When Cl at a vacancy of Al near Al on Zr's site in AlZr in Cmcm, #63 is calculated with GGA-PBEsol (remark: not checked against measurements; may depend on the cell's size), the formation energy relative to that of off-center Cl on Zr's site is -0.93 eV.